Computed values

Within DFT (r2SCAN), rock-salt KCl (space group Fm-3m) is found to have a mean electronic relative permittivity of 2.248, a long-wavelength refractive index (mean over directions) of 1.499 and a birefringence (extraordinary less ordinary index) of 0.000. As measured, it has an electronic permittivity of 2.13 (NaCl structure, square of refractive index) and a refractive index of 1.472 (at 3800 nm). Within rev-vdW-DF2, a nanosheet of Po2Bi2S (parallel-stacked bilayer, Po on top of S) is found to have a calculated band gap of 0.37 eV. Within Stillinger-Weber (force field), Zn4SeTe3 (space group R3m) is found to have an elastic constant C44 of 23.62 GPa, a highest zone-centre vibration of the computed cell of 307.0 cm⁻¹, a Poisson's ratio (Hill average) of 0.323, a longitudinal speed of sound in a polycrystal of 4.206 km/s, a transverse speed of sound in a polycrystal of 2.151 km/s and an elastic Debye temperature of 239.4 K. Within DFT-PBEsol, HfPtCo2Ni2 (space group P-4m2) (2 + 2 superlattice) is found to have a formation energy of -0.44 eV/atom. BaPt2Cu2Au (space group Cccm) was studied in r²SCAN+rVV10, where its calculated band gap equals 0.00 eV. Within DFT-PBEsol, MnNi5 intermetallic (space group Amm2) is found to have a volume of 10.6 Å³/atom. Within TM, MgCo2Zn3SnSi (space group P3m1) (2:2 superlattice) is found to have a density of states within about 0.4 eV of the Fermi level of 0.400 states/eV per atom. LaRh2Si2N (space group I4/mmm) was studied in DFT-PBEsol, where its calculated band gap equals 0.00 eV. NiPdSi (nickel palladium silicide) (space group P4/nmm) was studied in hybrid DFT (HSE06), where its volume equals 12.5 Å³/atom. RuRhCo (space group Pmm2) was studied in DFT-PBEsol, where its formation energy equals 0.10 eV/atom. Within DFT (LDA), HfV2MoN2 (space group Imm2) is found to have a density of states within about 0.4 eV of the Fermi level of 0.653 states/eV per atom. Within DFT (LDA), Rh6IrPt intermetallic (space group P4/mmm) (1:1 superlattice) is found to have a density of states within about 0.4 eV of the Fermi level of 1.383 states/eV per atom.